Computed values

Formula  Space group  Case  Theory  Remark  Result
La2RuNi3Si4  P-4m2  neutral Si-on-Ni antisite (4-fold site), 30-atom cell  DFT (r2SCAN)  -  average displacement of first-nearest-neighbor atoms away from the defect site 0.112 Å; greatest distance moved by any host atom 0.121 Å
ZrTi3C2S2  P3m1  neutral C-on-S antisite (next to 6 Ti), 32-atom cell  DFT (r2SCAN)  -  average displacement of first-nearest-neighbor atoms away from the defect site -0.170 Å; greatest distance moved by any host atom 0.177 Å
SrMnAsO6  P312, trigonal  neutral O vacancy (V_O), 27-atom supercell  DFT (r2SCAN)  -  average displacement of first-nearest-neighbor atoms away from the defect site 0.290 Å; greatest distance moved by any host atom 0.412 Å
Pd12In3Sb  P4/mmm, tetragonal  neutral Sb antisite on the In site (Sb_In) (site 1 of 2), 32-atom supercell  DFT (r2SCAN)  -  average displacement of first-nearest-neighbor atoms away from the defect site -0.006 Å; greatest distance moved by any host atom 0.023 Å
Ba2AuIn4Ge3  P-4m2  neutral Ba vacancy, 30-atom cell  DFT (r2SCAN)  -  average displacement of first-nearest-neighbor atoms away from the defect site -0.025 Å; greatest distance moved by any host atom 0.183 Å
GdCu2O4  I41/a, tetragonal  neutral Gd antisite on the Cu site (Gd_Cu), 28-atom supercell  DFT-PBEsol  -  average displacement of first-nearest-neighbor atoms away from the defect site 0.233 Å; greatest distance moved by any host atom 0.292 Å
RuOsTe4  P2/m, monoclinic  neutral Te antisite on the Os site (Te_Os), 24-atom supercell  DFT (r2SCAN)  -  average displacement of first-nearest-neighbor atoms away from the defect site 0.238 Å; greatest distance moved by any host atom 0.262 Å
Sn5TeSe5  P-1, triclinic  neutral Se antisite on the Sn site (Se_Sn) (site 1 of 3), 33-atom supercell  DFT (r2SCAN)  -  average displacement of first-nearest-neighbor atoms away from the defect site 0.006 Å; greatest distance moved by any host atom 0.341 Å
Pb5SnS3Se3  Pm  neutral Sn-on-Se antisite (site 3 of 3), 24-atom cell  DFT (r2SCAN)  -  average displacement of first-nearest-neighbor atoms away from the defect site -0.007 Å; greatest distance moved by any host atom 0.655 Å
In2AlN3  P63mc, hexagonal  neutral Al antisite on the In site (Al_In) (site 1 of 2), 48-atom supercell  DFT (r2SCAN)  -  average displacement of first-nearest-neighbor atoms away from the defect site -0.199 Å; greatest distance moved by any host atom 0.250 Å
Al7P2As5  Cm, monoclinic  neutral As vacancy (V_As) (site 3 of 5), 42-atom supercell  DFT (r2SCAN)  -  average displacement of first-nearest-neighbor atoms away from the defect site -0.244 Å; greatest distance moved by any host atom 0.453 Å
Cu7Zn  Fm-3m  neutral Zn vacancy, 32-atom cell  DFT (r2SCAN)  -  average displacement of first-nearest-neighbor atoms away from the defect site -0.044 Å; greatest distance moved by any host atom 0.044 Å
Ca5InSi2  Fmmm, orthorhombic  neutral In antisite on the Si site (In_Si), 32-atom supercell  DFT (r2SCAN)  doubtful: a label or description may not fit the structure that was computed  average displacement of first-nearest-neighbor atoms away from the defect site 0.080 Å
GaAl5P6  R3  neutral Ga vacancy, 48-atom cell  hybrid DFT (HSE06)  -  average displacement of first-nearest-neighbor atoms away from the defect site -0.003 Å; greatest distance moved by any host atom 0.027 Å
ZrSn4S4Se6  P3m1, trigonal  neutral Zr antisite on the Sn site (Zr_Sn) (site 3 of 4), 45-atom supercell  r2SCAN+D3(BJ)  -  average displacement of first-nearest-neighbor atoms away from the defect site 0.009 Å; greatest distance moved by any host atom 0.090 Å
BiSb2Te4  R-3m, rhombohedral  neutral Sb antisite on the Te site (Sb_Te) (3-fold site), 28-atom supercell  r2SCAN+D3(BJ)  -  average displacement of first-nearest-neighbor atoms away from the defect site -0.126 Å; greatest distance moved by any host atom 0.134 Å
TbTiSi  P4/nmm, tetragonal  neutral Si antisite on the Ti site (Si_Ti), 24-atom supercell  DFT-PBEsol  -  average displacement of first-nearest-neighbor atoms away from the defect site -0.041 Å; greatest distance moved by any host atom 0.172 Å
Na3Ca2BiO6  Fddd, orthorhombic  neutral Ca vacancy (V_Ca), 24-atom supercell  DFT (r2SCAN)  -  average displacement of first-nearest-neighbor atoms away from the defect site 0.140 Å; greatest distance moved by any host atom 0.208 Å
SrAg9Zn3  P-1, triclinic  neutral Ag vacancy (V_Ag) (14-fold site), 26-atom supercell  DFT (r2SCAN)  -  average displacement of first-nearest-neighbor atoms away from the defect site -0.015 Å; greatest distance moved by any host atom 0.180 Å
In8N5As3  P3m1, trigonal  neutral In vacancy (V_In) (site 4 of 8), 48-atom supercell  DFT (r2SCAN)  -  average displacement of first-nearest-neighbor atoms away from the defect site -0.490 Å; greatest distance moved by any host atom 0.548 Å
YPd2Zn4  P42/mnm, tetragonal  neutral Zn vacancy (V_Zn), 28-atom supercell  DFT (r2SCAN)  -  average displacement of first-nearest-neighbor atoms away from the defect site -0.067 Å; greatest distance moved by any host atom 0.357 Å
Hf2MnIr  Fm-3m, cubic  neutral Hf vacancy (V_Hf), 32-atom supercell  DFT (r2SCAN)  -  average displacement of first-nearest-neighbor atoms away from the defect site 0.055 Å; greatest distance moved by any host atom 0.104 Å
Ta4WC2N3  Cm, monoclinic  neutral Ta vacancy (V_Ta) (next to 3 C and 3 N), 30-atom supercell  DFT (r2SCAN)  -  average displacement of first-nearest-neighbor atoms away from the defect site 0.105 Å; greatest distance moved by any host atom 0.158 Å
Mg5Au6Ga  C2/m  neutral Au vacancy (next to 6 Au, 2 Ga and 6 Mg), 24-atom cell  DFT (r2SCAN)  -  average displacement of first-nearest-neighbor atoms away from the defect site -0.040 Å; greatest distance moved by any host atom 0.086 Å
In2S3  Fddd, orthorhombic  neutral In vacancy (V_In) (site 1 of 2), 40-atom supercell  DFT (r2SCAN)  -  average displacement of first-nearest-neighbor atoms away from the defect site -0.061 Å; greatest distance moved by any host atom 0.268 Å
Mg2Cd3HgTe6  P-4m2  neutral Te vacancy (site 2 of 3), 24-atom cell  DFT (r2SCAN)  -  average displacement of first-nearest-neighbor atoms away from the defect site -0.210 Å; greatest distance moved by any host atom 1.293 Å
Ca2Ir4ZnGe3  P-4m2, tetragonal  neutral Ir vacancy (V_Ir) (site 3 of 3), 30-atom supercell  DFT (r2SCAN)  -  average displacement of first-nearest-neighbor atoms away from the defect site -0.086 Å; greatest distance moved by any host atom 0.258 Å
Mg4Pt5Al  P4/mmm, tetragonal  neutral Mg antisite on the Pt site (Mg_Pt) (site 1 of 3), 40-atom supercell  DFT (r2SCAN)  -  average displacement of first-nearest-neighbor atoms away from the defect site 0.080 Å; greatest distance moved by any host atom 0.127 Å
ordered Sn0.5Ge0.25Si0.25  P-3m1, trigonal  neutral Ge antisite on the Sn site (Ge_Sn) (next to 1 Ge and 3 Sn), 32-atom supercell  DFT (r2SCAN)  -  average displacement of first-nearest-neighbor atoms away from the defect site -0.125 Å; greatest distance moved by any host atom 0.155 Å
MgPd5Zn2  I4/mmm, tetragonal  neutral Mg vacancy (V_Mg), 32-atom supercell  DFT (r2SCAN)  -  average displacement of first-nearest-neighbor atoms away from the defect site -0.021 Å; greatest distance moved by any host atom 0.058 Å
Ca2LaAl9  C2/m, monoclinic  neutral Ca vacancy (V_Ca), 36-atom supercell  DFT (r2SCAN)  -  average displacement of first-nearest-neighbor atoms away from the defect site -0.023 Å; greatest distance moved by any host atom 0.153 Å
6H-BaFeO3  P63/mmc  neutral Ba vacancy (site 2 of 2), 30-atom cell  DFT (r2SCAN)  -  average displacement of first-nearest-neighbor atoms away from the defect site 0.023 Å; greatest distance moved by any host atom 0.138 Å